Formula; Symmetry; System; Method; Remark; Result
F8 Li2 Ni3; P4₃32; -; hybrid DFT (HSE06); -; calculated VBM–CBM gap 6.09 eV
Ti6AuIn; Pm-3; (201) surface; DFT (PBEsol); -; E_surf 2.19 J/m²
N4 Ti5; I4/m; double counting: following, bands: r2scan, kelvin: 600, wavelength: 633; r2SCAN+DMFT at 600 K with no U on the anions; -; "paramagnetic gap from the DMFT optics calculation 0.0 eV; DMFT reflectance at 633 nm 69 %; absorption coefficient at a wavelength of 633 nm from dynamical mean-field theory 81.5 per μm; DMFT optical spectral weight below 0.5 eV relative to band theory 97 %; DMFT solar absorptance of a flat metal surface 36 %; visible light transmittance of a 10 nm film (DMFT) 30.4 %"
Co2FeO4; Imma; -; r2SCAN+U; without LO-TO splitting; maximum zone-center phonon frequency (no LO-TO splitting) 682 1/cm
C2 Hf3 N1; Immm; spin-orbit: if heavy; Ziman's formula (on r2SCAN's electron-phonon coupling, with PBEsol's spin-orbit correction); -; relative increase in electron-phonon resistivity with temperature at 300 K in r²SCAN (spin-orbit correction included, if any) 0.478 % per K
Rh2Si; Pnma; -; DFT (r2SCAN); -; volume per atom 13.1 A^3/atom
wollastonite (calcium metasilicate); P1̄; -; DFT (r2SCAN); -; lattice thermal conductivity along the most conductive direction at 300 K (r2SCAN) 5.74 W/(m·K)
magnesium thiocyanate (Mg(SCN)₂); C2/m; (001)-oriented surface; DFT (r2SCAN); -; E_surf 0.03 J/m²